Formula  System  Theory  Remark  Result
amorphous In-Zn mixed oxide with a molar In-to-Zn ratio of 2:1  O atom (bonded to 2 In and 2 Zn at 2.02 to 2.13 Å), quenched structure 6, no defects  LAK on r2SCAN geometries  such values missed their lab check; a learned potential made the glass  ¹⁷O quadrupolar coupling constant C_Q -2.73 MHz
non-crystalline In–Ga–Zn oxide with [In]:[Ga]:[Zn] = 3:2:1  O atom (bonded to 1 Ga and 2 Zn; 3.32 Å from the defect) at an O vacancy holding two H (charge 0; as two H on metals; the missing O was bonded to 2 In and 1 Ga; nearest metals Ga at 2.0 Å, In at 2.0 Å, In at 2.2 Å, Ga at 3.2 Å and Ga at 3.4 Å)  LAK on r2SCAN geometries  such values missed their lab check; a learned potential made the glass  ¹⁷O quadrupolar coupling constant C_Q 4.82 MHz
a-In2O3  O atom (bonded to 3 In; to 4 In without the defect; 1.56 Å from the defect) at interstitial H (charge -1; as a hydroxyl; nearest metals In at 2.5 Å, In at 2.6 Å, In at 2.8 Å, In at 2.9 Å and In at 3.3 Å)  r²SCAN  such values missed their lab check; a learned potential made the glass; it may ionize in a larger cell; metals trap two of the electrons, and in HSE06 such forms are almost never as stable as charge +1  ¹⁷O quadrupolar coupling constant C_Q 2.16 MHz; EFG asymmetry parameter η 0.43
amorphous In-Ga mixed oxide with a molar In-to-Ga ratio of 1:2  O atom (bonded to 1 In and 2 Ga at 1.83 to 2.08 Å), quenched structure 4, no defects  r2SCAN with semicore states  such values missed their lab check; a learned potential made the glass  ¹⁷O quadrupolar coupling constant C_Q 5.70 MHz
amorphous Ga-Zn oxide (Ga:Zn = 1:2)  O atom (bonded to 1 Ga and 3 Zn at 1.87 to 2.06 Å) (the lower in coupling of 2 such), defect-free, quenched sample 6  LAK on r2SCAN geometries  such values missed their lab check; a learned potential made the glass  ¹⁷O quadrupolar coupling constant C_Q -3.53 MHz
non-crystalline In–Ga–Zn oxide with [In]:[Ga]:[Zn] = 3:1:1  O atom (bonded to 2 In and 1 Zn; to 2 In and 2 Zn without the defect; 3.19 Å from the defect) at an O vacancy (charge +2; the missing O was bonded to 2 In and 2 Zn; nearest metals Zn at 2.1 Å, In at 2.2 Å, In at 2.4 Å, Zn at 3.1 Å and In at 3.8 Å)  HSE06 on r2SCAN geometries  such values missed their lab check; a learned potential made the glass  ¹⁷O quadrupolar coupling constant C_Q 4.44 MHz
non-crystalline In–Ga–Zn oxide with [In]:[Ga]:[Zn] = 10:1:1  O atom (bonded to 3 In; 3.18 Å from the defect) at an O vacancy (charge +2; the missing O was bonded to 4 In; nearest metals In at 2.2 Å, In at 2.4 Å, In at 2.7 Å, In at 2.8 Å and In at 3.5 Å)  r²SCAN  such values missed their lab check; a learned potential made the glass  ¹⁷O quadrupolar coupling constant C_Q 5.05 MHz; EFG asymmetry parameter η 0.66
amorphous In-Zn mixed oxide with a molar In-to-Zn ratio of 1:3  O atom (bonded to 2 In and 2 Zn; 3.24 Å from the defect) at an O vacancy holding one H (charge +1; as H on metal; the missing O was bonded to 3 In and 1 Zn; nearest metals In at 2.0 Å, In at 2.3 Å, Zn at 2.6 Å, In at 2.7 Å and In at 3.6 Å)  r²SCAN  such values missed their lab check; a learned potential made the glass  ¹⁷O quadrupolar coupling constant C_Q -2.12 MHz; EFG asymmetry parameter η 0.60